With r2SCAN on r2SCAN+rVV10 geometries, we obtain for the reaction Si-C + H2S → Si-SH + H-C of one molecule with one Si-C bond in a-SiCN:H (39 at.% H, Si36N22C28H54) (scissile bond of 1.92 Å chosen to give a low-energy transition structure, attacked Si center bearing 2 N and 2 C, departing C bearing 1 H and 3 Si, angled 93°, 102° and 146° from that bond) (remark: not checked against measurements; the glass is a bond-switching model) a pre-reactive complex energy relative to the separated reactants (free molecule and empty glass) of -0.19 eV.